| Compound | Case | Functional | Shortest C-Ru distance (adsorbate C, surface Ru) [Å] | Intramolecular C–H bond length of the adsorbed species [Å] | Intramolecular C–O bond length of the adsorbed species [Å] | Intramolecular O–H bond length of the adsorbed species [Å] |
|---|---|---|---|---|---|---|
| CHOH on the Ru(10$\bar{1}$5) surface at a 2,3-dimethyl-1,3-butadiene precoverage of 1.2 molecules nm⁻² | 1.69 nm² cell, dmbd: 2,3-dimethylbutadiene | rev-vdW-DF2 | 2.04 | 1.11 | 1.39 | 0.99 |